Computed values

r2SCAN+U gives In2NpBr4Cl2 (No. 12) an electric field gradient (EFG) Vzz at indium nuclei of -2.34 ×10²¹ V/m², a ηQ(In) of 0.39, a magnitude of the In quadrupole coupling constant of 43.7 MHz, a highest-frequency In NQR line of 7.19 MHz, an electric field gradient (EFG) Vzz at bromine nuclei of -8.06 ×10²¹ V/m² and a ηQ(Br) of 0.64.